[r2SCAN] CdAsP (I212121): formation energy = -0.1 eV/atom
[r²SCAN+U] K5NaNi4O8 (Amm2): volume = 16 Å³/atom
[r2SCAN] Al1 F5 Sn1 (No. 13): bulk modulus = 21 GPa
[r2SCAN] Ge1 Pb1 Sn1 Te3 (No. 8): bulk modulus = 29 GPa